Calculated properties

[PBEsol ΔSCF on HSE06 geometries] SiO2 on Si3N4, Si atom (bonded to 2 O at 1.64 to 1.65 Å, 1 N at 1.70 Å and 1 Si at 2.38 Å; 1.5 Å from the defect's centre; 0.4 Å into the amorphous SiO2 from the interface) at an O vacancy (charge -1; spin moment 1 μB; 0.4 Å into the amorphous SiO2 from the interface) in a stack (remark: atoms' shifts narrowly missed their lab check; one small model of the interface; the carrier is trapped on other atoms nearby; the frozen core made Si's shifts 12% too large in test molecules): initial-state component of the Si 2p CLS vs. the same atom in the defect-free cell = -0.82 eV, Si 2p chemical shift due to final-state effects, relative to the same atom in the defect-free system = -0.57 eV
[DFT (r2SCAN)] hafnon (HfO4Si), defect pair of interstitial hydrogen and an oxygen vacancy, defect charge of -1 (remark: the vacancy's electrons may be shared out unevenly): Bader charge of one Si atom 1.8 Å from the defect center = 1.94 e, Bader charge of one Hf atom 1.8 Å from the defect center = 2.50 e, Bader charge of one Hf atom 2.1 Å from the defect center = 2.65 e, ⟨q_Bader⟩ over 2 O atoms at 2.3 Å from the defect centre = -1.48 e, Bader charge of one O atom 2.6 Å from the defect center = -1.47 e, Bader charge of one O atom 2.7 Å from the defect center = -1.48 e
[DD-PBE0 + transition-state theory with r2SCAN prefactors] interstitial F in amorphous Ga-Zn oxide (Ga:Zn = 1:1), mean over sites (remark: a learned potential made the glass; not checked against measurements; a lower hop is often missed; one hop doesn't show how mobile it is): log10 of the lowest-barrier hop rate per second, charge -1, F moving to another site, at 100 °C = -1.5, log10 of the lowest-barrier hop rate per second, charge -1, F moving to another site, at 250 °C = 2.7, log10 of the lowest-barrier hop rate per second, charge -1, F moving to another site, at 400 °C = 5.0
[r2SCAN-D4//ωB97X-D3(BJ)] gas-phase ion-pair formation e⁻ + MgCp(tBu) → MgCp⁻ + tBu⁺ + e⁻ (remark: not checked against measurements): Eth (thermochemical, 0 K) = 7.79 eV
[RPBE] Sn-doped Σ7 (321)[-111] symmetric tilt grain boundary of fcc Rh, with 1.23 solute atoms per square nanometre (remark: the same calculation in r2SCAN missed its lab check): lowest segregation energy E_seg,min with respect to the most stable solute site in bulk Rh (negative if bound) = -0.30 eV
[LAK on r2SCAN geometries] amorphous In-Ga-Zn oxide (In:Ga:Zn = 1:4:1), In atom (bonded to 5 O; 2.44 Å from the defect) at an O vacancy holding one H (charge +1; as H on metal; the missing O was bonded to 1 In and 2 Ga; nearest metals Ga at 1.8 Å, Ga at 1.9 Å, In at 2.4 Å, Ga at 3.2 Å and Ga at 3.5 Å) (remark: such values missed their lab check, which had only other elements; a learned potential made the glass): indium-115 quadrupolar coupling C_Q = 279 MHz
[detailed balance with unit sticking on r2SCAN+rVV10//rev-vdW-DF2] Al(CH2CHCH2)(C2H5)2(ads) on Ni2Al3(10-11) with Al termination (remark: the same calculation in rev-vdW-DF2 missed its lab check on binding energies): log10(kd/s⁻¹) for desorption at 200 °C = -7.1, log10(kd/s⁻¹) for desorption at 300 °C = -2.6, log10(kd/s⁻¹) for desorption at 400 °C = 0.6
[LAK with a full core hole on r2SCAN geometries] In-Ga-Zn oxide (amorphous, 2:3:1 metal atomic ratio), O atom (neighbours Ga at 1.87 Å (which has 4 O), Ga at 1.94 Å (5 O), In at 2.29 Å (6 O)), quenched sample no. 5, free of defects, convolved with a 1 eV broadening function, energies calibrated on the observed peak of ZnO (remark: such values missed their lab check; a learned potential made the glass): O K-edge absorption onset at a cross section of 0.25 Mb = 531.94 eV, O K-edge XAS intensity-weighted average energy (IWAE, 528–548 eV) = 538.35 eV, E_peak (O K-edge XAS, peak 1 of 4) = 533.8 eV, hν at the 2nd of 4 O K-edge absorption maxima = 536.9 eV, O K-edge absorption peak energy (3rd of 4 peaks) = 539.4 eV, photon energy of the 4th of 4 absorption maxima at the oxygen K edge = 544.4 eV
[r2SCAN on HSE06 geometries] baddeleyite (O2Zr), defect pair of a nitrogen substitutional on oxygen and a gallium substitutional on zirconium, charge -1, spin 1/2, on the O site with 3 Zr at a mean 2.09 Å, about C1 symmetry, nucleus: Zr with 6 O at 2.04 to 2.27 Å and 1 N at 2.20 Å, 2.2 Å from the atom with the most spin (remark: this charge is never the stable one; the isotropic part is numerically unsure by about 3 MHz; the isotropic part lacks core polarization; in a test radical the isotropic part was over 25% off the all-electron value): isotropic ⁹¹Zr HFCC = 16.5 MHz
[G0W0@ωB97X-D3(BJ)//ωB97X-D3(BJ)] gaseous SePh2, name: diphenylselenium: binding energy of occupied level 13, counted from the highest, with levels of like energy grouped = 15.3 eV, binding energy of occupied level 14, counted from the highest, with levels of like energy grouped = 15.5 eV, binding energy of occupied level 15, counted from the highest, with levels of like energy grouped = 17.1 eV, binding energy of occupied level 16, counted from the highest, with levels of like energy grouped = 18.8 eV, binding energy of occupied level 17, counted from the highest, with levels of like energy grouped = 19.6 eV
[r2SCAN molecular dynamics] N4Si3, recoiling N atom, 182-atom β-Si3N4 supercell at 0 K, primary knock-on atom on a threefold axis with 3 Si nearest neighbours, launched roughly 3° off [10-10], 6° from head-on with one of them, on a line missing the Si atom 1.7 Å ahead by 0.2 Å (remark: not checked against measurements; from the kinematics of one head-on collision with a free atom): kinematic threshold energy Eth of incident H ions for any lasting lattice damage = 179 eV, kinematic threshold energy Eth of incident He ions for any lasting lattice damage = 64.8 eV, kinematic threshold energy Eth of incident B ions for any lasting lattice damage = 45.6 eV, kinematic threshold energy Eth of incident F ions for any lasting lattice damage = 45.8 eV, kinematic threshold energy Eth of incident Ar ions for any lasting lattice damage = 58.3 eV, kinematic threshold energy Eth of incident As ions for any lasting lattice damage = 84.4 eV
[DFT (r2SCAN)] In-Ga-Zn oxide (amorphous, 1:3:6 metal atomic ratio), O atom (bonded to 3 Ga at 1.84 to 1.93 Å), melt-quench model no. 6, without defects (remark: such values missed their lab check; a learned potential made the glass): ¹⁷O C_Q = 4.91 MHz, EFG tensor asymmetry = 0.07
[BEEF-vdW on rescaled rev-vdW-DF2 geometries] Co/Si-terminated (110) face of CoSi2 with one gallium atom substituted at a top-layer cobalt site (remark: the same calculation in rev-vdW-DF2 missed its lab check on pure metals): E_sub (Ga from GaH3(g) − 3/2 H2(g), Co to FM bulk Co) = -0.82 eV, energy of segregation from the corresponding site 3.8 Å deep to this site (negative if favorable) = -1.82 eV
[PBE0-D3(BJ)//ωB97X-D3(BJ)] metathesis reaction NbBr5 + BCl3 → NbBr4Cl + BBrCl2 in the gas phase (remark: not checked against measurements): TS enthalpy at 298 K relative to separated reactants (singlet pathway, step 2 of 2) = 11.2 kJ/mol
[optB88-vdW//rev-vdW-DF2] the reaction C2H6* → C2H5* + H* on Ir(100) (remark: the same calculation in rev-vdW-DF2 missed its lab check): Ea from the adsorbed reactant = 0.40 eV, transition-state energy relative to the gas-phase reactant = 0.05 eV
[HISS] α-quartz O2Si, defect pair of interstitial hydrogen and a sulfur substitutional on oxygen, net spin moment: 1 μB for charge 0, 0 μB for charge -1, metastable defect configuration for charge -1 (remark: one charge is never the lowest (negative U)): ΔQ (0/-1) = 4.24 amu^½ Å, largest shift in atomic position between the relaxed 0 and -1 charge states = 0.66 Å